First-principles data

## cubic TaGaF6 (space group Fm-3m, No. 225)
HSE results
calculated Eg^dir: 5.707 eV
direction-averaged hole mass mh (harmonic mean): 1.086 m_e

## trigonal MgZn2S3 (space group P3m1, No. 156), (0001) biaxial strain, ε∥ = +1%, ε⊥ = 0
HSE results
calculated Eg^dir: 3.338 eV

## trigonal LiPd2Ni9 (space group P-3m1, No. 164)
r²SCAN results
formation energy: 0.03 eV per atom

## orthorhombic Ca2Rh2Zn (space group Immm, No. 71)
r²SCAN results
remark: without LO-TO splitting
highest-frequency Γ mode without LO–TO splitting: 230 cm-1